Mo segregated at the Σ9 (221)[1-10] symmetric tilt grain boundary in fcc Cu, Γ = 1/0.77 atoms/nm²; RPBE (remark: the same calculation in r2SCAN missed its lab check); segregation energy at the most stable site, relative to a substitutional site in bulk Cu (negative = favorable segregation): -0.08 eV